Simulation summary

SiO₂(101) (α-cristobalite, 4.9 single silanols/nm²), band of the O-H stretch of weakly hydrogen-bonded OH bonded to Si (2 modes per cell) at the reacting site after the step Al-O-H* + HfCl4 → Al-O-HfCl3* + HCl (earlier: AlMe3 monomer binds at O-H and loses Me as CH4, then H2O replaces the grafted group's Me with OH, releasing CH4 (twice)), slab model with a cell area of 1.6 nm²
functional: r²SCAN+rVV10
remark: not checked against measurements; the product may have lower forms
I_IR per cell (E ⊥ surface): 94 km/mol